First-principles data

Crystal & Symmetry & Theory & Result \\
\hline
NiPtO$_3$ & R$\bar{3}$ & r2SCAN+U & density 9.47 g/cm³; E$_{hull}$ (compound itself excluded from the hull) 10 meV per atom \\
Pd3CuIn4 & Im-3m & r²SCAN & density 10.13 g/cm³; E$_{hull}$ (compound itself excluded from the hull) 84 meV per atom; atomisation energy per atom 3.63 eV atom⁻¹; density of states at the Fermi level 0.25 per eV per atom \\